Calculated properties

Calculations on O2 on a (2×2)-O overlayer at fcc hollows on Ir(111), θ_O = 1/4 ML (undissociated, 0.98 molecules/nm²) with rev-vdW-DF2 yield a length of the shortest adsorbate-to-surface O-Ir bond of 1.99 angstrom.